DFT results

According to HSEsol, V₇SnSr₁₆O₃₂ in C2/m has a density of 5.45 g/cc and an E_hull (compound itself excluded from the hull) of 7 meV atom⁻¹.

At the r2SCAN meta-GGA level, Ir₃₁W in Pm3̄m shows a density of 22.38 g/cc, an E_hull (compound itself excluded from the hull) of 15 meV atom⁻¹, a cohesive energy of 7.18 eV/atom and an electronic DOS g(E_F) of 0.92 per eV per atom.

At the r2SCAN meta-GGA level, HfZrO4 in P-4m2 shows a density of 8.25 g/cc, an E_hull (compound itself excluded from the hull) of 38 meV atom⁻¹ and a cohesive energy of 7.64 eV/atom.

According to r²SCAN+rVV10, RuSc₅ in C2/m has a density of 4.10 g/cc, an E_hull (compound itself excluded from the hull) of 35 meV atom⁻¹, a cohesive energy of 4.84 eV/atom and an electronic DOS g(E_F) of 0.77 per eV per atom.

According to r2SCAN meta-GGA, Ca5InAl5 in P-6m2 has a density of 2.67 g/cc, an E_hull (compound itself excluded from the hull) of 11 meV atom⁻¹, a cohesive energy of 3.17 eV/atom and an electronic DOS g(E_F) of 0.43 per eV per atom.

According to r2SCAN meta-GGA, TbAu2Al2 in P4/nmm has a density of 10.35 g/cc, an E_hull (compound itself excluded from the hull) of -40 meV atom⁻¹ and an electronic DOS g(E_F) of 0.40 per eV per atom.

At the r2SCAN meta-GGA level, Zr2ZnIn3 in I41md shows a density of 7.87 g/cc, an E_hull (compound itself excluded from the hull) of -3 meV atom⁻¹, a cohesive energy of 3.74 eV/atom and an electronic DOS g(E_F) of 0.31 per eV per atom.

According to r2SCAN meta-GGA, Cu₂NiSc in I4/mmm has a density of 7.25 g/cc, an E_hull (compound itself excluded from the hull) of 58 meV atom⁻¹, a cohesive energy of 4.37 eV/atom and an electronic DOS g(E_F) of 0.43 per eV per atom.

At the r2SCAN meta-GGA level, Ni₅Fe₇ in Cmmm shows a density of 8.35 g/cc, an E_hull (compound itself excluded from the hull) of 34 meV atom⁻¹, a cohesive energy of 4.72 eV/atom and an electronic DOS g(E_F) of 0.65 per eV per atom.

At the r²SCAN+rVV10 level, AlZnPSe in R3m shows a density of 3.94 g/cc, an E_hull (compound itself excluded from the hull) of 8 meV atom⁻¹ and a cohesive energy of 3.69 eV/atom.

According to r²SCAN+rVV10, Sr2Rh3Zn in R-3m has a density of 8.09 g/cc, an E_hull (compound itself excluded from the hull) of -12 meV atom⁻¹, a cohesive energy of 4.19 eV/atom and an electronic DOS g(E_F) of 0.53 per eV per atom.

According to r2SCAN meta-GGA, Sn₃PdBa in I4mm has a density of 7.29 g/cc, an E_hull (compound itself excluded from the hull) of -55 meV atom⁻¹, a cohesive energy of 3.86 eV/atom and an electronic DOS g(E_F) of 0.35 per eV per atom.

According to r2SCAN meta-GGA, Ni₂LaGe₂ in I4/mmm has a density of 7.70 g/cc, an E_hull (compound itself excluded from the hull) of -26 meV atom⁻¹, a cohesive energy of 4.90 eV/atom and an electronic DOS g(E_F) of 0.79 per eV per atom.

At the r²SCAN+rVV10 level, Hf₃B₃C in Cmcm shows a density of 11.97 g/cc, an E_hull (compound itself excluded from the hull) of 36 meV atom⁻¹, a cohesive energy of 7.68 eV/atom and an electronic DOS g(E_F) of 0.25 per eV per atom.

According to r²SCANh, IrNi₁₅Sr₁₆O₄₈ in Cm has a density of 5.58 g/cc and an E_hull (compound itself excluded from the hull) of 18 meV atom⁻¹.

According to r2SCAN meta-GGA, CdSiAsP in I212121 has a density of 4.54 g/cc and an E_hull (compound itself excluded from the hull) of 6 meV atom⁻¹.